compound, method, remark, 0 K bond dissociation energy [eV]
the gas-phase dissociation BMe3(OH2) → BMe3 + H2O, B2GP-PLYP-D3(BJ)//ωB97X-D3(BJ), not checked against measurements, 0.01
gas-phase WF4Cl fragmenting into WF3Cl and atomic fluorine, CCSD(T)//ωB97X-D3(BJ), not checked against measurements; a ground state's spin is unsure, 4.75
gas-phase ScCl3(PH3) fragmenting into ScCl2(PH3) and atomic chlorine, CCSD(T)//ωB97X-D3(BJ), not checked against measurements, 5.51
gas-phase dissociation Rh(EtCp)(C2H4)2 → Rh(C2H4)2 + EtCp, r²SCAN-D4//ωB97X-D3(BJ), not checked against measurements, 3.43